Calculated properties

## Al2O3(0001) (α phase, clean surface), surface O atom (bonded to 2 Al, and to Si of the adsorbate; 0.2 Å above the adsorbate-free surface's top heavy atom) beside intact adsorbed SiH2(NEt2)2, coverage 0.73 per nm²
HSE06 ΔSCF on r2SCAN+rVV10 geometries results
remark: its lab check passed, but had no case like this; partly dissociated, with a bond stretched by over 18%
O 1s BE (vs. E_vac of the adsorbate-free surface, one-point calibration to experiment): 536.66 eV
O 1s binding energy shift relative to the substrate peak: 1.42 eV

## N(CH3)2 adsorbed on the Cu (111) facet
RPBE//rev-vdW-DF2 results
remark: the same calculation in rev-vdW-DF2 missed its lab check
formation energy referenced to gas-phase CH4, NH3 and H2: 3.16 eV

## anatase TiO2 with 1 Er for Ti and 1 interstitial H in 8 formula units, lowest arrangement found, stress-free, space group P1, the ideal anatase cell's axes a ≤ b
DFT (LDA) results
remark: the same calculation in r2SCAN+rVV10 missed its lab check; functionals disagree on whether it's polar; the cell is polar, so this may be a frozen ferroelectric's response
a-axis soft-mode frequency: 154 cm^-1
soft-mode wavenumber along b: 120 cm^-1
ω_soft (E ∥ c): 347 cm^-1
soft-mode fraction of the ionic dielectric constant along a: 0.12
soft-mode share of the b-axis lattice permittivity: 0.26
soft-mode fraction of the ionic dielectric constant along c: 0.14

## cubic TiC
DFT-HSE06 results
remark: not checked against measurements
Sharvin conductance per unit area through the (001) plane: 0.298 ×10¹⁵ S/m²
Sharvin conductance per unit area through the (110) plane: 0.315 ×10¹⁵ S/m²
Sharvin conductance per unit area through the (111) plane: 0.328 ×10¹⁵ S/m²
mean ballistic G/A, averaged over all planes: 0.318 ×10¹⁵ S/m²

## hydroxylated HfO2 (monoclinic) (-111), 2.3 terminal + 2.3 bridging OH/nm^2, reaction O-H* + Hf(OtBu)4 → O-Hf(OtBu)3* + tBuOH (first ligand exchange), 1.31 nm² cell
r2SCAN+rVV10 results
remark: crowded by its periodic images
R(H-O) in the transition-state geometry, new bond: 1.23 angstrom
R(Hf-O) in the transition-state geometry, new bond: 2.29 angstrom
TS bond length of the O–H bond that is cleaved: 1.22 angstrom
TS bond length of the Hf–O bond that is cleaved: 2.12 angstrom
lower bound on the imaginary frequency of the transition state: 911 cm^-1

## zinc-blende InAs (F-43m), Sb on In's site, charge +2, no free-carrier scattering, 1e20 defects/cm³
r2SCAN + T-matrix and Boltzmann transport results
remark: this method missed its lab check on dopants that give free carriers; the defect's scattering is probably a little low; the host's gap nearly or wholly closes in this functional
mean inverse phonon lifetime at 0.5 THz from defect-induced force-constant changes alone: 0.013 ns⁻¹
mean inverse phonon lifetime at 1 THz from defect-induced force-constant changes alone: 0.47 ns⁻¹
mean inverse phonon lifetime at 1.5 THz from defect-induced force-constant changes alone: 34 ns⁻¹
mean inverse phonon lifetime at 2 THz from defect-induced force-constant changes alone: 34 ns⁻¹

## clean (110) surface of tungsten, reaction Mo(NtBu)2(NMe2)2 → Mo(NtBu)(NMe2)2* + NtBu* (Mo(NtBu)2(NMe2)2 = bis(tert-butylimido)bis(dimethylamido)molybdenum) at a full inhibitor layer of bis(dimethylamino)dimethylsilane (bound by SiMe2(NMe2)2 → SiC4H12N* + C2H6N*; 1.3 per nm²), 1.48 nm² cell
rev-vdW-DF2//r2SCAN+rVV10 results
remark: not checked against measurements; from a constrained structure, not a true saddle; the inhibitors move aside, over an unknown barrier
transition-state energy relative to the separated reactants: 4.56 eV
E_TS − E_IS, with the adsorbed state as initial state (IS): 5.21 eV
change in transition-state energy on inhibition, inhibited minus uninhibited, most favourable site on each surface: 9.01 eV

## an isolated pair of neutral Se and Kr atoms, lowest electronic state found, relative to the separate atoms
scalar-relativistic LDA results
remark: not checked against measurements
interaction energy at a separation of 0.3 Å: 7879.1 eV
interaction energy at a separation of 0.35 Å: 5304.6 eV
interaction energy at a separation of 0.4 Å: 3699.5 eV
interaction energy at a separation of 0.45 Å: 2635.3 eV
interaction energy at a separation of 0.5 Å: 1940.5 eV
interaction energy at a separation of 0.6 Å: 1092.6 eV